We ran r²SCAN+rVV10 on a film, in (001) orientation, of AuNiSn (about 12 Å thick, with Pb for the outermost Sn) (remark: doubtful) and found that its density of states within about 0.2 eV of the Fermi level is 0.606 states/eV per atom.

When rock salt indium nitride (No. 225) is calculated with rev-vdW-DF2, the density of states within about 0.4 eV of the Fermi level is 0.181 states/eV per atom.

We ran DFT-PBE on the (010) surface of MgSiP2 (Pna21) (4.0 Å film) and found that its surface energy is 0.61 J/m².

When monoclinic OsRuAs₄ (No. 10) is calculated with DFT-r2SCAN, the computed smallest direct gap is 0.991 eV.